DFT results

compound, case, theory, remark, result
a-InZnO (In:Zn = 2:1), "O atom (bonded to 2 In and 2 Zn; 3.88 Å from the defect) at an O vacancy holding one H (charge +1; as H on metal; the missing O was bonded to 1 In and 2 Zn; nearest metals Zn at 1.9 Å, In at 1.9 Å, Zn at 2.4 Å, In at 3.4 Å and In at 3.5 Å)", LAK on r2SCAN geometries, such values missed their lab check; a learned potential made the glass, C_Q(¹⁷O) -2.17 MHz
non-crystalline In–Ga–Zn oxide with [In]:[Ga]:[Zn] = 1:1:2, "O atom (bonded to 1 In, 1 Ga and 1 Zn; 3.62 Å from the defect) at an O vacancy with one H 3.1 Å away (charge -1; as H on metal; the missing O was bonded to 2 Ga and 1 Zn; the metals nearest to the vacant site are In at 1.8 Å, Zn at 2.1 Å, Ga at 2.7 Å, In at 3.0 Å and Ga at 3.1 Å)", LAK on r2SCAN geometries, "such values missed their lab check; a learned potential made the glass; it may ionize in a larger cell; metals trap two of the electrons, and in HSE06 such forms are almost never as stable as charge +1", C_Q(¹⁷O) 4.37 MHz
amorphous In-Ga-Zn oxide (In:Ga:Zn = 2:1:1), "O atom (neighbours Ga at 1.91 Å (which has 5 O), Ga at 2.02 Å (4 O), In at 2.12 Å (6 O), In at 2.43 Å (7 O); 2.51 Å from the defect) at an O vacancy with one H 2.1 Å away (charge -1; as H on metal; the missing O was bonded to 2 Ga and 1 Zn; the metals nearest to the vacant site are Ga at 1.6 Å, Zn at 1.9 Å, Ga at 1.9 Å, Ga at 2.7 Å and Zn at 3.4 Å)", LAK on r2SCAN geometries, "such values missed their lab check; a learned potential made the glass; it may ionize in a larger cell; metals trap two of the electrons, and in HSE06 such forms are almost never as stable as charge +1", C_Q(¹⁷O) 2.95 MHz; EFG asymmetry parameter η 0.65
amorphous In-Ga-Zn oxide (In:Ga:Zn = 1:4:1), "O atom (bonded to 3 Ga; 1.77 Å from the defect) at an O vacancy (charge +2; the missing O was bonded to 3 Ga; nearest metals Ga at 2.4 Å, Ga at 2.8 Å, Ga at 2.9 Å, Ga at 3.2 Å and Ga at 3.3 Å)", DFT (r2SCAN), such values missed their lab check; a learned potential made the glass; includes a lasting rearrangement of the glass, C_Q(¹⁷O) 4.16 MHz; EFG asymmetry parameter η 0.65
amorphous In-Ga oxide (In:Ga = 2:1), "O atom (bonded to 3 In and 1 Ga; 2.96 Å from the defect) at an O vacancy holding one H (charge +1; as H on metal; the missing O was bonded to 4 In; nearest metals In at 2.0 Å, In at 2.2 Å, In at 2.3 Å, In at 2.6 Å and In at 3.6 Å)", DFT (r2SCAN), such values missed their lab check; a learned potential made the glass, C_Q(¹⁷O) 2.06 MHz; EFG asymmetry parameter η 0.59
glassy InGaZnO₄, "O atom (bonded to 2 In and 2 Zn; 3.99 Å from the defect) at an O vacancy with one H 2.6 Å away (charge -1; as H on metal; the missing O was bonded to 1 In, 1 Ga and 1 Zn; the metals nearest to the vacant site are In at 1.5 Å, Ga at 1.6 Å, Ga at 2.6 Å, Ga at 3.5 Å and Ga at 3.6 Å)", DFT (r2SCAN), "such values missed their lab check; a learned potential made the glass; the structure isn't a minimum in HSE06; metals trap two of the electrons, and in HSE06 such forms are almost never as stable as charge +1", C_Q(¹⁷O) 2.17 MHz; EFG asymmetry parameter η 0.09
a-InGaO (In:Ga = 1:2), "O atom (neighbours In at 2.10 Å (which has 5 O), In at 2.15 Å (5 O), In at 2.16 Å (6 O); 2.56 Å from the defect) at interstitial H (charge -1; as H on metal; nearest metals In at 1.8 Å, Ga at 2.3 Å, Ga at 2.5 Å, In at 3.0 Å and In at 3.1 Å)", HSE06 on r2SCAN geometries, such values missed their lab check; a learned potential made the glass; usually not the lowest form at this charge, C_Q(¹⁷O) 5.52 MHz; EFG asymmetry parameter η 0.42
amorphous In-Ga-Zn oxide (In:Ga:Zn = 10:1:1), "O atom (bonded to 3 In; 3.83 Å from the defect) at interstitial H (charge -1; as a hydroxyl; nearest metals Ga at 2.7 Å, Zn at 2.7 Å, In at 2.8 Å, In at 3.0 Å and In at 3.2 Å)", HSE06 on r2SCAN geometries, "such values missed their lab check; a learned potential made the glass; it may ionize in a larger cell; metals trap two of the electrons, and in HSE06 such forms are almost never as stable as charge +1; includes a lasting rearrangement of the glass; the sign means little, as η is near 1", C_Q(¹⁷O) 5.11 MHz
amorphous In-Ga-Zn oxide (In:Ga:Zn = 3:1:1), "O atom (bonded to 2 In and 1 Ga; to 3 In and 1 Ga without the defect; 3.05 Å from the defect) at an O vacancy holding one H (charge +1; as H on metal; the missing O was bonded to 1 In and 2 Ga; nearest metals Ga at 1.9 Å, Ga at 2.2 Å, In at 2.8 Å, In at 3.4 Å and In at 3.5 Å)", DFT (r2SCAN), such values missed their lab check; a learned potential made the glass, C_Q(¹⁷O) 3.75 MHz; EFG asymmetry parameter η 0.53
glassy Ga₂O₃, "O atom (bonded to 3 Ga; 2.68 Å from the defect) (the lower in coupling of 2 such) at an O vacancy with one H 2.5 Å away (charge -1; as H on metal; the missing O was bonded to 3 Ga; the metals nearest to the vacant site are Ga at 1.1 Å, Ga at 1.6 Å, Ga at 2.5 Å, Ga at 3.1 Å and Ga at 3.4 Å)", LAK on r2SCAN geometries, such values missed their lab check; a learned potential made the glass; metals trap two of the electrons, C_Q(¹⁷O) -5.89 MHz
a-GaZnO (Ga:Zn = 1:2), "O atom (bonded to 4 Zn at 1.91 to 2.00 Å), sample 3, generated by quenching, no defect introduced", HSE06 on r2SCAN geometries, such values missed their lab check; a learned potential made the glass, C_Q(¹⁷O) 1.57 MHz
a-InGaO (In:Ga = 1:5), "O atom (neighbours Ga at 1.83 Å (which has 4 O), Ga at 1.86 Å (4 O), In at 2.27 Å (5 O); 3.31 Å from the defect) at an O vacancy (charge 0; the missing O was bonded to 3 Ga; nearest metals Ga at 1.7 Å, Ga at 2.2 Å, Ga at 2.2 Å, Ga at 3.4 Å and Ga at 3.5 Å)", HSE06 on r2SCAN geometries, such values missed their lab check; a learned potential made the glass; includes a lasting rearrangement of the glass, C_Q(¹⁷O) 5.62 MHz; EFG asymmetry parameter η 0.14